Simulation summary

HSE06@PBE run on (010) Cd₂ZnSSe₂ surface (Cm, No. 8), 6.3 Å thick film finished: calculated direct gap Eg,dir = 2.527 eV